Calculated properties

KNiCl3 (P63/mmc) / GGA-PBE / formation energy -1.21 eV atom⁻¹
tetragonal GdIr4Sn2 intermetallic (I4/mcm) / GGA-PBE / net magnetic moment μ 0.99 μB per atom
CrReRuP (I-4), no spin / r²SCAN / atomic volume 12.7 Å3/atom
tetragonal manganese selenide MnSe (P4/nmm) / GGA-PBE / calculated energy band gap 0.00 eV; vs observed: MnSe (NaCl type, Fm-3m): band gap = 2.5 eV